First-principles data

Crystal	System	Theory	Remark	Net Ru growth per cycle (100 °C) [atoms/nm²]	Net Ru growth per cycle (200 °C) [atoms/nm²]	Net Ru growth per cycle (300 °C) [atoms/nm²]
ruthenium thermal ALD on Ru(0001), metal precursor [RuCl2(CO)3]2, co-reactant H2	doses: 10 Pa for 2 s then 100 Pa for 10 s, with 5 s purges	a mean-field microkinetic model on RPBE//rev-vdW-DF2 (worse than guessing on published processes)	this model missed its lab check; the model has no sink for the precursor's carbon, so any that stays limits growth; self-limited growth	0.27	1.2	1.7